Simulation summary

1. ZnCd2MgTe4 (I-4): a calculation of effective masses (r²SCAN on HSE06's structure, without spin-orbit coupling) energy separation between the VBM and the opposite-spin valence band edge 0.00 eV